Calculated properties

| Compound | Symmetry | Case | Theory | Remark | Result |
|---|---|---|---|---|---|
| HgTlInPbBr4 | Cm | - | SevenNet-l3i5 (machine-learned potential) | doubtful: it relaxed to a cell whose proportions differ from the given one's by over 8% | Hill-averaged shear modulus G_H 3.00 GPa; Young's modulus E in the Hill approximation 6.75 GPa; highest Gamma-point phonon wavenumber of the calculated cell 111.4 cm⁻¹; excess enthalpy over a mechanical mixture of C2/m HgTl2PbBr4 and C2/m HgIn2PbBr4 0.036 meV atom⁻¹; ν_VRH 0.123; polycrystalline longitudinal sound velocity 1.127 km/s |
| monoclinic zinc tungsten oxide | - | gallium incorporated on the tungsten sublattice (Ga_W), Ga doping level: 25% | DFT (PBEsol) | - | M_tot per cell 2.995 Bohr magnetons; largest local magnetic moment (spin contribution) 0.627 Bohr magnetons |